{"formula": "V₆SnSb", "sg": "No. 200", "xc": "DFT (LDA)", "N(E) within ~0.2 eV of EF [states/eV per atom]": 1.237}
{"formula": "TiSi₂C₃", "sg": "No. 156", "xc": "PET-OMAD-S (machine-learned potential)", "atomic volume [Å^3/atom]": 11.2}
{"formula": "SrCo₂In₂", "sg": "No. 139", "xc": "DFT-r2SCAN", "remark": "without LO-TO splitting", "highest Γ-point phonon frequency [1/cm]": 240}
{"formula": "L21 HfPd₂In", "xc": "PET-OMat-S (machine-learned potential)", "frequency of the lowest Γ-point optical mode (negative values denote imaginary frequencies) [1/cm]": 71.84}
{"formula": "Y₃RuZn₂", "sg": "No. 123", "xc": "BEEF-vdW", "N(E) within ~0.2 eV of EF [states/eV per atom]": 0.832, "isotropic shear modulus μ (Hill approximation) [GPa]": 35.12, "Young's modulus (Voigt–Reuss–Hill average) [GPa]": 90.71, "second-order elastic constant C11 [GPa]": 121.1, "second-order elastic constant C12 [GPa]": 55.17, "second-order elastic constant C13 [GPa]": 52.65}
{"formula": "LaRh₃Al₂", "sg": "No. 191", "xc": "DFT-PBEsol", "heat of formation [eV atom⁻¹]": -0.87}
{"formula": "TiNb₂Pt", "sg": "No. 131", "xc": "PBEsol+DMFT", "largest local d moment surviving at long times in the paramagnet [Bohr magnetons]": 0.148, "instantaneous d-shell moment (maximum over sites) [Bohr magnetons]": 1.738, "QP mass enhancement": 1.146}
{"formula": "ZnBe₄S₂Se₃", "sg": "No. 44", "xc": "DFT-PBEsol", "incompressibility [GPa]": 83}
{"formula": "Zn₂Cd₂SeS₂Te", "sg": "No. 8", "xc": "SOGGA", "remark": "doubtful: it includes the strain energy of another functional's geometry", "formation energy referenced to the Cm phases of Zn₄SeS₂Te and Cd₄SeS₂Te [meV per atom]": 3.372}
{"formula": "Y4Ru3Pd", "sg": "P4/mmm", "xc": "DFT-HSE06", "frequency of the lowest Γ-point optical mode (negative values denote imaginary frequencies) [1/cm]": 96.27}
{"formula": "AgCuBi₂S₂Te₂", "sg": "No. 5", "xc": "optPBE-vdW", "atomic volume [Å^3/atom]": 31.1}
{"formula": "In2GaTeSe2", "sg": "P3m1", "case": "-1.6% uniaxial strain along [11-20]", "xc": "rVV10", "atomic volume [Å^3/atom]": 30.7}
{"formula": "BaAuF₅", "sg": "No. 2", "xc": "DFT-PBEsol", "remark": "without LO-TO splitting", "highest Γ-point phonon frequency [1/cm]": 582}
{"formula": "TaIr₇", "sg": "No. 225", "xc": "DFT-r2SCAN", "electrical resistivity at 300 K [μΩ cm]": 11.1}
{"formula": "KSeO₂Cl", "sg": "No. 11", "xc": "DFT-HSE06", "frequency of the lowest Γ-point optical mode (negative values denote imaginary frequencies) [1/cm]": 29.76}
{"formula": "Pb₂MgN₆C₆O₆", "sg": "No. 148", "xc": "DFT-PBEsol", "remark": "doubtful: the cell isn't fully relaxed", "frequency of the lowest Γ-point optical mode (negative values denote imaginary frequencies) [1/cm]": 59.13, "relative permittivity εr (electronic contribution, averaged over directions)": 4.512, "n∞ (orientational average)": 2.124, "ne − no": -0.459}